Task: estimate the r2SCAN result for Y3Ir2PtZn3 (space group P-62m).
Answer: permittivity at 633 nm (ε1) -7.7 and permittivity at 633 nm (ε2) 19